DFT results

tetragonal MgGeAs2(100)/tetragonal NbBO4(100) heterointerface; r²SCAN+rVV10 with HSE06 band edges; valence band offset of the film with respect to the substrate 3.13 eV; conduction band offset of the film with respect to the substrate 0.34 eV
tetragonal CdGeAs2(100)/tetragonal InGaAs2(001) [zincblende (100)] heterointerface, lattice match 3; HSE06 (remark: not checked against measurements); valence band offset of the film with respect to the substrate 0.02 eV; conduction band offset of the film with respect to the substrate -0.11 eV